formula  space group  system  method  remark  result  experimental value
AlGaNP (11-20) surface  P3m1, #156  d_slab = 8.7 Å  r²SCAN  -  theoretical band-gap energy 1.05 eV  -
WMoTe4 (tungsten molybdenum telluride)  Pmn21, #31  freestanding sheet, 1 ML  rev-vdW-DF2  -  electronic DOS in a window of about ±0.2 eV centered on the Fermi energy 0.180 states/eV per atom  -
WCoB (tungsten cobalt boride)  Pnma, #62  (001) surface, d_slab = 13.1 Å  PBE  -  WF 4.15 eV  -
KMgP (potassium magnesium phosphide)  P4/nmm, #129  neutral interstitial P, supercell size: 24 atoms  PBEsol  doubtful  theoretical max. energy gap near EF 0.365 eV  -
HfWN2 (hafnium tungsten nitride)  P-3m1, #164  (10-10) surface, d_slab = 7.6 Å  PBE  -  theoretical band-gap energy 0.00 eV  -
Bi3ScO4S2  Amm2, #38  -  MACE-MPA-0 (machine-learned potential)  doubtful: the cell and its end members may not have kept one structure  excess enthalpy over a mechanical mixture of I4/mmm Bi2O2S and I4/mmm Sc2O2S 44.44 meV atom⁻¹  -
SiC3  P-4m2  -  PET-OMat-S (machine-learned potential)  -  shear modulus (VRH average) 242.6 GPa; Hill Young's modulus EH 556.7 GPa; ν (Hill average) 0.147; longitudinal sound velocity vl (polycrystalline) 13.36 km s⁻¹; polycrystalline shear wave velocity 8.593 km s⁻¹; Debye temperature (elastic) 1399 K  -
α-cristobalite silica (001) surface  P41212, #92  d_slab = 8.8 Å  r²SCAN  -  E_vac − E_CBM 4.19 eV  SiO2 (amorphous): electron affinity 0.9 eV (300 K, approximate)
PtHfS2Se2  Imm2, #44  -  PBE  -  mean atomic volume 23.1 Å^3/atom  -
intermetallic Zr4PtZn (100) surface  C2/m, #12  d_slab = 10.7 Å  PBE  doubtful: it includes the strain energy of another functional's geometry  surface energy 2.23 J/m²  -
Ni2Cl3Br  C2/m  sheet, 2 layers  r²SCAN+rVV10  -  total magnetic moment per atom 0.67 μB/atom  -
WSBr  F-43m, #216  -  PET-OMat-S (machine-learned potential)  -  longitudinal sound velocity vl (polycrystalline) 3.353 km s⁻¹; polycrystalline shear wave velocity 1.915 km s⁻¹; Debye temperature (elastic) 227.8 K  -
Sc4InN5 (scandium indium nitride)  I4/m, #87  (100) surface, d_slab = 14.4 Å  PBE  -  surface energy 1.45 J/m²  -
pyrite-type nickel disulfide  Pa-3, #205  substitutional Co on the Ni site, 1 of 8 replaced  PBEsol  -  electronic DOS in a window of about ±0.4 eV centered on the Fermi energy 0.712 states/eV per atom  -
Al2GaB3N3P3  P31m  (10-10) surface, 4.8 Å film  r²SCAN  -  E_vac − E_CBM 3.82 eV  -
Al2GaP2As  P3m1, #156  neutral Ga on the As site, 24-atom cell, chemical potentials of the pure elements  LDA  doubtful: it includes the strain energy of another functional's geometry  formation enthalpy 1.94 eV  -
MgY2Ge2  P4/mbm  neutral Y vacancy, 30-atom cell, from the pure elements  MACE-MPA-0 (machine-learned potential)  -  formation enthalpy 2.83 eV  -
In2Ga3As5 (indium gallium arsenide)  R3m, #160  (11-20) surface, d_slab = 6.2 Å  PBE  doubtful: it includes the strain energy of another functional's geometry  surface energy 0.49 J/m²  -
Ru2CoPtSi8 (ruthenium cobalt platinum silicide)  P2/m, #10  -  LDA  -  electronic DOS in a window of about ±0.4 eV centered on the Fermi energy 0.408 states/eV per atom  -
ScInN2 (scandium indium nitride)  P4/mmm, #123  (110) surface, d_slab = 11.4 Å  HSE06  -  E_vac − E_CBM 3.26 eV  -
Pt2SSe3  P2/m, #10  freestanding sheet, layer count 2  r²SCAN+D3(BJ)  -  E_vac − E_CBM 4.67 eV  -
intermetallic Hf5Ga3  P63/mcm, #193  -  LDA  -  electronic DOS in a window of about ±0.4 eV centered on the Fermi energy 0.740 states/eV per atom  -
YSc2In3N6 (yttrium scandium indium nitride)  C2/m, #12  (100) surface, d_slab = 13.9 Å  PBEsol  -  surface energy 1.19 J/m²  -
In2AlAs2Sb  Imm2  (010) surface, 4.3 Å film  LDA  -  IP 4.93 eV  -